Calculated properties

| Formula | Space group | System | Method | net spin moment [μ_B/atom] |
|---|---|---|---|---|
| Rb<sub>2</sub>VPAs | No. 71 | at 4.5 gigapascals | r2SCAN meta-GGA | 0.38 |